SrGaN [P4/nmm], uniaxial strain ε = -3% along [100] by GGA-PBEsol => V/N 17.9 A^3/atom
Ba₃Mg₃Sb₂AsH₃ [R3] by HISS (remark: without LO-TO splitting) => ω_max(Γ) 1052 cm⁻¹